DFT results

Formula & System & Functional & Total net spin on nitrogen atoms [electrons] & Total net spin on silicon atoms [electrons] & Total net spin on technetium atoms [electrons] \\
\hline
beta-silicon nitride & Tc dopant on a Si site (Tc$_\text{Si}$), charge state 0, total spin 1/2, point group approx. Cs & PBEsol on HSE06 geometries & 0.29 & 0.05 & 0.66 \\